Calculated properties

Co4Ni (P63/mmc) by DFT-r2SCAN → density 9.21 g/cm³, energy above competing phases 11 meV/atom, cohesive energy 4.72 eV/atom, states at Fermi level 0.79 per eV per atom
AlTaWO7 (P-1) by r2SCAN+rVV10 → volume 12.4 Å³ per atom